Calculated properties

[scalar-relativistic PBE0] Co + In system (two neutral atoms in free space), lowest electronic state found, classical scattering, repulsive part of the potential, vs. center-of-mass energy (remark: not checked against measurements): momentum-transfer cross section (at 100 eV) = 4.36 Å², momentum-transfer cross section (at 300 eV) = 2.71 Å², momentum-transfer cross section (at 1000 eV) = 1.45 Å², momentum-transfer cross section (at 3000 eV) = 0.781 Å²
[hybrid DFT (HSE06)] α-quartz silicon dioxide, (Mg_Si–Sn_Si) defect complex, M_tot = 1 μ_B at q = -1, M_tot = 0 μ_B at q = -2, metastable state at q = -2 (remark: other motions may carry the capture; such barriers missed their lab check, and real ones can be far lower): Marcus capture barrier (hole capture at charge -2) = 0.66 eV
[DFT (PBEsol)] polar o-Hf0.5Zr0.5O2 with 6.25% of the cations replaced by Ti, relaxed lattice parameters and positions (zero stress), one Hf15Zr15Ti2O64 SQS, no configurational averaging: mean static permittivity (at fixed strain) = 26.6, static permittivity along the long axis a (at fixed strain) = 23.2, static permittivity along b (at fixed strain) = 29.6, static permittivity along the polar axis c (at fixed strain) = 27.2
[PBE0-D3(BJ)//ωB97X-D3(BJ)] intermediate complex in the ligand exchange BF3 + BCl3 → BClF2 + BCl2F in the gas phase, singlet state, after bond formation but before bond cleavage (remark: not checked against measurements): enthalpy at 298 K relative to the separated reactants = 58.7 kJ/mol
[r2SCAN ΔSCF on HSE06 geometries] SiO2 on Si(001) (model 2), Si atom (bonded to 1 O at 1.65 Å and 3 Si at 2.33 to 2.50 Å; 2.5 Å from the defect's centre; 2.4 Å into the Si from the interface) at interstitial H (charge -1; at the interface) in a stack (remark: atoms' shifts narrowly missed their lab check; one small model of the interface; the frozen core made Si's shifts 12% too large in test molecules): core-level Si 2p binding-energy shift (relative to the mean line inside the Si without the defect) = -0.21 eV
[scalar-relativistic r2SCAN] Fe + Zr system (two neutral atoms in free space), ΔE = E_pair − ΣE_atom, lowest electronic state identified (remark: not checked against measurements): interaction energy (0.25 Å apart) = 10591.2 eV, interaction energy (0.3 Å apart) = 6957.6 eV, interaction energy (0.35 Å apart) = 4622.4 eV, interaction energy (0.4 Å apart) = 3212.4 eV, interaction energy (0.45 Å apart) = 2304.4 eV, interaction energy (0.5 Å apart) = 1681.3 eV
[ωB97M-V/SMD//B3LYP-D4] the aqueous cleavage of the Si-N bond of Si(NH2)2(OH)-N(SiH3)2 (a cluster model of silicon nitride) by acid hydrolysis with H3O⁺, 3 further explicit waters, etchant at 1 mol/L, associative path (remark: this method missed its lab check): Gibbs energy of the third intermediate relative to the separated reactants (adduct, 25 °C) = -33.7 kJ/mol, Gibbs energy of the fourth transition state relative to the separated reactants (3 H transfers, 25 °C) = 10.5 kJ/mol, Gibbs energy of the fourth intermediate relative to the separated reactants (adduct, 25 °C) = -43.6 kJ/mol, Gibbs energy of the fifth transition state relative to the separated reactants (Si-N breaks, 25 °C) = -34.6 kJ/mol, Gibbs energy of the product complex relative to the separated reactants (25 °C) = -95.7 kJ/mol
[ωB97M-V//ωB97X-D3(BJ)] gaseous CoCl(PMe3), name: chloro(trimethylphosphine)cobalt (remark: not checked against measurements; a ground state's spin is unsure): adiabatic electron affinity = 0.29 eV
[transition-state theory on optB88-vdW//r2SCAN+rVV10] TiN (100), bare, reaction C2H5O* + H2 → EtOH + H* at a full inhibitor layer of ethanol (bound by EtOH → C2H5O* + ½ H2; 6.7 per nm²), 1.78 nm² supercell, gas pressure 10 Pa (remark: r2SCAN+rVV10 missed its lab check on layers' densities and losses; with estimated vibrations): log10 of the net rate per site in s⁻¹, ignoring competing reactions (150 °C) = -18.8, log10 of the net rate per site in s⁻¹, ignoring competing reactions (250 °C) = -13.8, log10 of the net rate per site in s⁻¹, ignoring competing reactions (350 °C) = -10.4, log10 of the net rate per site in s⁻¹, ignoring competing reactions (450 °C) = -8.0
[RPBE//r2SCAN+rVV10] bare (100) facet of MgO, reaction Mg* + 2 CH3COOH(g) → Mg vacancy holding 2 H + Mg(CH3COO)2(g) at a top Mg atom (originally bonded to 5 O), A = 1.41 nm² per surface cell (remark: r2SCAN+rVV10 missed its lab check on which materials etch): overall reaction energy per atom removed = 0.50 eV
[LAK on r2SCAN geometries] GaAs (F-43m) with 6.25% of the Ga atoms replaced by Al (1.4×10²¹ cm⁻³), neutral dopants in a periodic supercell, undoped r2SCAN lattice parameters, without SOC (remark: not checked against measurements): calculated band gap of the undoped host = 1.404 eV, calculated gap between the doped cell's filled and empty bands (at the sampled k-points) = 1.497 eV
[a collision-limit estimate on r2SCAN-D4//PBE0-D3(BJ)] the gas-phase reaction TeBr → Te + Br (remark: not checked against measurements; spin-orbit coupling is treated only roughly): log10 of an upper bound on the high-pressure rate constant in s⁻¹ (200 °C) = -10.7, log10 of an upper bound on the high-pressure rate constant in s⁻¹ (300 °C) = -6.3, log10 of an upper bound on the high-pressure rate constant in s⁻¹ (400 °C) = -3.2